First-principles data

Within HSE06 on r2SCAN geometries, an O atom (bonded to 2 In and 1 Zn; 3.60 Å from the defect) at an O vacancy holding one H (charge +1; as H on metal; the missing O was bonded to 1 In, 1 Ga and 2 Zn; nearest metals Zn at 1.7 Å, Zn at 1.9 Å, Ga at 2.2 Å, In at 2.5 Å and Zn at 3.1 Å) in amorphous InGaZnO4 of low density (4.75 g/cm³) (remark: such values missed their lab check; a learned potential made the glass) is found to have a quadrupole coupling C_Q of ¹⁷O of -5.66 MHz.
the reaction RuCl* → Ru* + Cl* on Al-terminated RuAl(100) precovered with 5.6 CH3 per nm² (surface cell area 1.07 nm²) was studied in harmonic transition-state theory on r2SCAN+rVV10//rev-vdW-DF2 (remark: the same calculation in rev-vdW-DF2 missed its lab check on clean surfaces' barriers), where its log10 of the forward rate constant in s⁻¹ (200 °C) equals 11.8, its log10 of the forward rate constant in s⁻¹ (300 °C) equals 11.9, its log10 of the forward rate constant in s⁻¹ (400 °C) equals 12.0 and its log10 of the backward rate constant in s⁻¹ (300 °C, per site at unit coverages) equals 10.1.
The band of the bend of SiH bonded to two Ge and Si (2 modes per cell) at the reacting site after the step SiH4(g) → SiH3* + H* (at the two atoms of one dimer (bare Si and bare Si)) on clean Si0.5Ge0.5(001)-2×1 (2.5 nm² cell) was studied in DFT (PBEsol) (remark: not checked against measurements; the product may have lower forms), where its infrared intensity (per cell, field normal to the surface) equals 0.2 km/mol.
Within detailed balance with unit sticking on r2SCAN+rVV10//rev-vdW-DF2, CH₃CH₂CH₂CH₃/HfSi(210) (Si termination, lattice parameters b < c < a) (remark: the same calculation in rev-vdW-DF2 missed its lab check on binding energies) is found to have a log10 of the desorption rate constant in s⁻¹ (200 °C) of 10.0, a log10 of the desorption rate constant in s⁻¹ (300 °C) of 11.0 and a log10 of the desorption rate constant in s⁻¹ (400 °C) of 11.6.
sodium adatom on a single layer of InSe in vacuum, with no substrate was studied in r2SCAN+rVV10 (remark: depends on the cell's size; not checked against measurements), where its formation energy when neutral (from bcc Na) equals -0.39 eV.
Si_In at the (111) intrinsic stacking fault in indium(III) arsenide (InAs) (F4̄3m, no. 216) (in the q = +1 charge state) was studied in PBEsol on rescaled r2SCAN geometries (VASP) (remark: not checked against measurements; uncertain by about 0.005 eV from the potential step across the fault), where its segregation energy (on the site nearest the fault plane, negative if bound, from the side of the polar fault on which the guest's energy is lower) equals 0.020 eV and its segregation energy (on the lowest site near the fault, negative if bound, from the side of the polar fault on which the guest's energy is lower) equals -0.008 eV.
The etch step (*O)3SiF + CH2F2(g) → (*O)2SiF2 + *OCH2F (CH2F2 breaking the Si-O back bond) on silanol-terminated alpha-cristobalite SiO₂ (101) surface, 4.9 OH nm⁻², all single silanols (1.63 nm² surface cell) was studied in r2SCAN+rVV10 (remark: not checked against measurements), where its adsorption energy before reaction (negative if bound) equals -0.39 eV and its reaction energy (from the separated reactants to the product) equals 0.18 eV.
Within r2SCAN+rVV10, monoclinic P21/c ZrO₂ (epitaxially strained to the (001) plane of the polar phase at -2% biaxial strain, in its own lowest-energy orientation) is found to have a mean Bader charge of Zr of 2.68 e and a mean Bader charge of O of -1.34 e.